First-principles data

Q: What does PBE give for monoclinic Nb2TiN3 (C2/m) (-1.2% (001) biaxial strain)?
A: The N(E) within ~0.4 eV of EF is 0.434 states/eV per atom, the energy difference ΔE with respect to the unstrained lattice is 4.363 meV per atom and the average in-plane normal stress (+ tensile, − compressive) is -5.536 GPa.